Computed values

Q: What does r2SCAN give for ordered In0.2Al0.8P (Imm2, #44) (+4.5% [100]/[001] shear strain)?
A: The mean nearest-neighbour (NN) spacing is 2.376 angstrom, the shortest center-to-vertex distance in the Al coordination polyhedron is 2.357 angstrom and the longest Al bond length in the first coordination shell is 2.416 angstrom.

Task: estimate the HSE06+D3 result for 2H-WSe2 (P63/mmc) (+1.5% shear strain between [11-20] and [0001]).
Answer: mean nearest-neighbour (NN) spacing 2.514 angstrom, shortest center-to-vertex distance in the W coordination polyhedron 2.514 angstrom and longest W bond length in the first coordination shell 2.515 angstrom

Task: estimate the r2SCAN result for Ta2Pd (P4/nmm) (+2.25% shear strain between [001] and [100]).
Answer: mean nearest-neighbour (NN) spacing 2.732 angstrom, shortest center-to-vertex distance in the Ta coordination polyhedron 2.698 angstrom and longest Ta bond length in the first coordination shell 3.297 angstrom

Task: estimate the r2SCAN result for Al5Ru (I4/mcm, #140) (fixed CoAl5 cell).
Answer: mean nearest-neighbour (NN) spacing 2.498 angstrom and average distance from the Ru site to its 10 nearest neighbors 2.525 angstrom

Q: What does r2SCAN give for Ni4PdCo (Cmmm, #65) (+2.25% equibiaxial strain in (001), other strain components zero)?
A: The mean nearest-neighbour (NN) spacing is 2.506 angstrom, the shortest center-to-vertex distance in the Co coordination polyhedron is 2.564 angstrom and the longest Co bond length in the first coordination shell is 2.616 angstrom.

Task: estimate the PBEsol result for AlPtSr (P-62m, #189) (fixed CaPtAl cell).
Answer: mean nearest-neighbour (NN) spacing 2.755 angstrom and average distance from the Sr site to its 15 nearest neighbors 3.231 angstrom

Q: What does HSE06 give for PdKCsH2 (R3m, #160) (fixed CsRbPdH2 cell)?
A: The mean nearest-neighbour (NN) spacing is 2.202 angstrom and the average distance from the K site to its 7 nearest neighbors is 3.257 angstrom.

Q: What does r2SCAN give for Al2In3Sc3N8 (P2/m, #10) (ε = -3% along [010], all other strain components zero)?
A: The mean nearest-neighbour (NN) spacing is 2.156 angstrom, the shortest center-to-vertex distance in the Al coordination polyhedron is 2.093 angstrom and the longest Al bond length in the first coordination shell is 2.208 angstrom.